crystal, symmetry, theory, remark, energy relative to the composition-weighted average of CrCo and FeCo in their Pmma forms [meV per atom]
CrFeCo2, C2/m, r2SCAN, doubtful: it includes the strain energy of another functional's geometry, 125.7